Within PBE0-D3(BJ)/SMD//B3LYP-D4, the aqueous cleavage of the Si-O bond of Si(OH)3-OSO2OH (a cluster model of SiO2 in sulfuric acid) by water (pure water, 3 explicit water molecules added, via the associative pathway) (remark: this method missed its lab check; the change with temperature is unreliable) is found to have a decadic logarithm of the Eyring–Polanyi rate per bond in s⁻¹ at 80 °C in neat water of 6.7 and a decadic logarithm of the Eyring–Polanyi rate per bond in s⁻¹ at 160 °C in neat water of 7.7.

Within r2SCAN, Al diffusion via vacancies in TaB2 (P6/mmm) (substituting for Ta, as a complex with a vacant Ta site) (remark: not checked against measurements; the ideal crystal is unstable in this method; activation energies built on it missed their lab check) is found to have a migration barrier within the (001) plane of 5.16 eV, an upper limit on the migration energy for diffusion in all three dimensions of 7.91 eV and a maximum saddle-point energy of the dopant-moving jumps, with the lowest dopant–vacancy pair as zero of 1.22 eV.

Within PBEsol ΔSCF on HSE06 geometries, a Hf atom (bonded to 1 H at 1.90 Å and 7 O at 2.00 to 2.73 Å; bonded to the added H; 1.1 Å into the amorphous HfO2 from the interface) at interstitial H (charge -1; 0.1 Å into the amorphous HfO2 from the interface) in a stack of a-HfO2 on a-Al2O3 (remark: atoms' shifts narrowly missed their lab check; one small model of the interface; includes a wider rearrangement of the stack; the frozen core made Hf's shifts 21% too large in test molecules) is found to have a Hf 4f core-level shift with respect to the mean binding energy in the interior of a-HfO2 without the defect of -0.19 eV, an initial-state Hf 4f CLS vs. the mean line of the defect-free a-HfO2 interior of -0.22 eV and a Hf 4f CLS, screening part (ref. mean line inside defect-free a-HfO2) of 0.03 eV.

Within ωB97M(2) with measured sublimation enthalpies, the reaction MoO2(acac)2(g) + 4/3 AlH3(N(CH3)3)(g) → Mo(s) + 4/3 AlH2(acac)(g) + 4/3 N(CH3)3(g) + 10/3 CO(g) + 3 H2(g) (acac: acetylacetonate) (remark: the same calculation in ωB97M-V missed its lab check) is found to have an enthalpy of reaction at 298 K of 2.42 eV.

Within CCSD(T)//ωB97X-D3(BJ), the gas-phase dissociative ionization e⁻ + ZrBr3 → ZrBr2 + Br⁺ + 2 e⁻ (remark: not checked against measurements) is found to have a thermodynamic threshold energy at 0 K of 16.25 eV.

Within RPBE//rev-vdW-DF2, the reaction H2* + F* → HF* + H* on Al/Ir-terminated IrAl(110) (remark: not checked against measurements) is found to have a reaction energy relative to isolated adsorbed species, without coadsorbate interactions of -0.10 eV.

Within binary-encounter-Bethe (BEB) theory on Hartree-Fock orbitals with an ωB97M-V threshold, gaseous RhHCl2 (name: dichlorohydridorhodium) (remark: not checked against measurements; Hartree-Fock's electronic state may differ from DFT's; a ground state's spin is unsure) is found to have a total ionization cross section at an incident electron energy of 12 eV of 0.121 Å², a total ionization cross section at an incident electron energy of 15 eV of 1.32 Å², a total ionization cross section at an incident electron energy of 20 eV of 3.84 Å², a total ionization cross section at an incident electron energy of 30 eV of 7.33 Å², a total ionization cross section at an incident electron energy of 50 eV of 10.2 Å² and a total ionization cross section at an incident electron energy of 70 eV of 10.8 Å².

Within PBE0-D3(BJ), gaseous Ru(cod)(CO)3 (cod: 1,5-cyclooctadiene) is found to have a μ_D of 3.56 D, a HOMO eigenvalue of -5.94 eV, a calculated ΔE_HOMO-LUMO of 5.27 eV, a zero-point vibrational energy of 548.2 kJ mol⁻¹ and a standard absolute entropy, 298 K of 506 J/(mol K).